Crystal  Symmetry  Functional  Result
Mg2Pd8As  P4/mmm  r²SCAN  average Mg Bader charge 1.62 e; average Pd Bader charge -0.43 e; average As Bader charge 0.22 e
Ba-Pd-Pt compound Ba$_{6}$PdPt$_{2}$  P$\bar{3}$1m  r2SCAN+rVV10  average Ba Bader charge 0.84 e; average Pd Bader charge -1.57 e; average Pt Bader charge -1.74 e
barium strontium gallium germanide (BaSrGa$_{2}$Ge$_{2}$)  P6$_{3}$/mmc  r²SCAN  average Ba Bader charge 1.16 e; average Sr Bader charge 1.38 e; average Ga Bader charge -0.27 e; average Ge Bader charge -1.00 e
NaCd(BF$_{4}$)F$_{2}$  C2  r²SCAN  average Na Bader charge 0.92 e; average Cd Bader charge 1.53 e; average B Bader charge 2.52 e; average F Bader charge -0.83 e
La2Pd6Sb  C2/m  r²SCAN  average La Bader charge 1.58 e; average Pd Bader charge -0.53 e; average Sb Bader charge 0.03 e
Sr$_{3}$La$_{2}$CoFe$_{4}$O$_{15}$  R$\bar{3}$m  r2SCAN+U  average Sr Bader charge 1.63 e; average La Bader charge 2.19 e; average Co Bader charge 1.62 e; average Fe Bader charge 1.96 e; average O Bader charge -1.25 e
Rb3CuSe2  R-3c  r2SCAN+rVV10  average Rb Bader charge 0.78 e; average Cu Bader charge 0.08 e; average Se Bader charge -1.21 e
Sr2Ir3AgSb4  P-4m2  r²SCAN  average Sr Bader charge 1.43 e; average Ir Bader charge -1.15 e; average Ag Bader charge -0.18 e; average Sb Bader charge 0.19 e